- Mg$_2$Sn$_3$O$_8$ (space group #12): r²SCAN average electron effective mass 0.33 m₀
- ZrTi$_2$Ir$_3$ (space group #123): r²SCAN ρλ product along the least favorable axis 39.8 ×10⁻¹⁶ Ω m²
- TlAcF4 (space group I41/amd): r²SCAN hole effective mass in the ab plane 3.6 m₀, hole effective mass along [001] 19 m₀
- C14 HfAl2 (space group P63/mmc): r²SCAN hafnium 5d density of states at the Fermi energy per eV per hafnium atom 0.67, aluminum 3p density of states at the Fermi energy per eV per aluminum atom 0.051
- MgZnTe$_2$ (space group #8): r2SCAN+rVV10 calculated minimum direct band gap with spin-orbit coupling 1.84 eV
- Cu$_3$SnO$_4$ (space group #121): r2SCAN+U 400–700 nm absorption cross section per volume of a sphere in water in the small-particle limit 13 μm²/μm³, 700–1350 nm absorption cross section per volume of a sphere in water in the small-particle limit 15 μm²/μm³
- Ba$_2$LaBiO$_6$ (space group #87): r²SCAN mean Bader basin volume V$_{Bader}$ of Ba 24.6 Å3, mean Bader basin volume V$_{Bader}$ of La 17.6 Å3, mean Bader basin volume V$_{Bader}$ of Bi 12.3 Å3, mean Bader basin volume V$_{Bader}$ of O 15.2 Å3
- Y$_5$Si$_3$ (space group #140): r²SCAN cell volume per atom 24 Å³/atom
- C10H12ClNO3 (space group P21): r2SCAN+rVV10 energy above the convex hull 264 meV/atom, atomisation energy per atom 4.71 eV per atom, calculated density 1.56 g/cm³
- CaMgTi2O6 (space group R3): r²SCAN energy offset between the first and second valence bands 0.05 eV
- In$_2$AlMoO$_6$ (space group #146): r2SCAN+U enthalpy of formation -2.2 eV per atom
- SrPd$_3$Ga$_5$ (space group #63): r²SCAN cell volume per atom 19 Å³/atom
- Mo2(PO4)3 (space group P-1): r2SCAN+U shifted to the HSE06 gap RI at 589 nm (vibration direction 59° from b) 1.96, n (λ = 589 nm, E at 52° to a) 2.04, index of refraction at 589 nm for light polarized 30° from the c-axis 2.12
- Rb$_3$KTh$_2$Se$_6$ (space group #12): r2SCAN+rVV10 Th–Se nearest-neighbor distance 2.75 Å, K–Se nearest-neighbor distance 3.23 Å, Rb–Se nearest-neighbor distance 3.31 Å
- Hf3VFe4 (space group P4/mmm): r²SCAN cell volume per atom 15 Å³/atom
- Ca$_7$Ga$_3$N$_2$ (space group #65): r²SCAN ⟨ε$_2$^inter⟩ (800–2500 nm) 6.4
- K$_2$CdZr$_3$S$_8$ (space group #160): r2SCAN+rVV10 occupation n_3p per K atom 6.0, VBM-referenced center of mass of the occupied K 3p partial DOS -13.25 eV, occupation n_4d per Cd atom 10, VBM-referenced center of mass of the occupied Cd 4d partial DOS -7.55 eV, occupation n_4d per Zr atom 2.5, occupation n_3p per S atom 4.8
- PbPtF$_6$ (space group #166): r²SCAN occupation n_6s per Pb atom 1.9, VBM-referenced center of mass of the occupied Pb 6s partial DOS -5.19 eV, occupation n_6p per Pb atom 0.6, VBM-referenced center of mass of the occupied Pb 6p partial DOS -4.07 eV, occupation n_5d per Pt atom 7.4, VBM-referenced center of mass of the occupied Pt 5d partial DOS -3.29 eV
- LiAuI2 (space group R-3m): r2SCAN+rVV10 enthalpy of formation -0.6 eV per atom
- Ac$_3$MnRe$_2$N$_8$ (space group #164): HSE06 calculated energy band gap 0.0 eV
- Mg12PdIn3 (space group P4/mmm): r²SCAN occupation n_4d per Pd atom 9.7, occupied Pd 4d band center relative to the Fermi level -3.08 eV, occupation n_5s per In atom 1.7, occupied In 5s band center relative to the Fermi level -5.59 eV, occupation n_5p per In atom 3.6, occupied In 5p band center relative to the Fermi level -2.50 eV
- CdSiO$_3$ (space group #15): r²SCAN enthalpy of formation -2.3 eV per atom [lab value: CdSiO3 (phase not stated): formation enthalpy -1189 kJ/mol (298 K)]
- Ru2InSn (space group Fm-3m): r²SCAN occupation n_5s per Sn atom 1.1, occupied Sn 5s band center relative to the Fermi level -8.48 eV, occupation n_5p per Sn atom 2.4, occupied Sn 5p band center relative to the Fermi level -4.16 eV
- Sr$_2$HgSb$_2$ (space group #36): r2SCAN+rVV10 mean Bader basin volume V$_{Bader}$ of Sr 21.3 Å3, mean Bader basin volume V$_{Bader}$ of Hg 29.7 Å3, mean Bader basin volume V$_{Bader}$ of Sb 46.6 Å3